First-principles data

1. HfZrAuAg in P4mm, neutral Zr-on-Hf antisite, 32-atom cell, from the pure elements: LDA (remark: doubtful: it includes the strain energy of another functional's geometry) defect formation energy -0.03 eV
2. (1 0 0)-oriented MgCd4S3Te2 surface in #119, 6.5 Å film: PBEsol ionization potential 5.30 eV
3. BaCaRh2Ge2 in P4mm, As substituting for Ge (site 2 of 2), 1 in 8: AM05 (remark: doubtful: it includes the strain energy of another functional's geometry) substitution energy -0.39 eV
4. MnFe4Co in #156, neutral antisite manganese on the cobalt sublattice (MnCo), 54-atom cell, from the pure elements: PBEsol defect formation energy -0.40 eV
5. Ba2SrTi3O9 in Cm: HSE06 calculated widest gap near the Fermi level 3.577 eV, calculated gap between filled and empty levels 3.577 eV
6. Ba2Rh in P-3m1, (11-20) surface, 11.1 Å film: HSE06 density of states within about 0.2 eV of the Fermi level 0.662 states/eV per atom
7. InGa6As7 in #8, neutral gallium vacancy (VGa) (site 5 of 6), 42-atom cell, from the pure elements: PBEsol (remark: doubtful: it relaxed to a cell whose proportions differ from the given one's by over 8%) defect formation energy 3.15 eV
8. (11-20)-oriented AuCoS2 surface in #194, 6.6 Å film: PBEsol surface energy 0.86 J/m²
9. BaPo in Fm-3m: PBEsol volume 44.3 Å³ per atom
10. CdHg2S3 in #8: HSE06 calculated widest gap near the Fermi level 0.964 eV, calculated gap between filled and empty levels 0.964 eV
11. Zr8Al2C3N3 in #164, neutral aluminum vacancy (VAl), 48-atom cell, from the pure elements: MACE-MPA-0 (machine-learned potential) defect formation energy 2.12 eV
12. SrCaMo2O8 in #119, neutral oxygen vacancy (VO) (site 2 of 2), 36-atom cell: r2SCAN mean outward shift of the defect site's first shell of neighbours 0.121 Å, largest shift of a host atom 0.302 Å
13. MgTiNb2O8 in #5, neutral niobium vacancy (VNb) (4-fold site), 24-atom cell: HSE06 calculated widest gap near the Fermi level 1.700 eV, calculated gap between filled and empty levels 0.314 eV, net spin moment of the cell 5 μB, largest spin moment on one atom 1.221 μB
14. BaSrPd2Ga2 in #164: HISS density of states within about 0.4 eV of the Fermi level 0.589 states/eV per atom
15. Sn5Ge7 in #8: LDA density of states within about 0.4 eV of the Fermi level 0.089 states/eV per atom
16. ZrNbSe3Te in Pm: rVV10 energy of formation -0.90 eV per atom